DFT results

[r2SCAN+rVV10] amorphous Hf64Al36 oxynitride with 21% N (remark: a learned potential made the glass): ion-clamped dielectric constant = 4.47, ε(0) = 18.5
[r2SCAN+rVV10] amorphous Si36As24Te40 (remark: a learned potential made the glass): ion-clamped dielectric constant = 11.3, ε(0) = 16.1
[r2SCAN+rVV10] glassy Ta₂O₅–TeO₂ (18.3 mol% Ta₂O₅, 81.7 mol% TeO₂) (remark: a learned potential made the glass): ion-clamped dielectric constant = 4.56, ε(0) = 25.0
[r2SCAN+rVV10] amorphous Ge32Se44S24 (remark: a learned potential made the glass): ion-clamped dielectric constant = 5.45, ε(0) = 7.51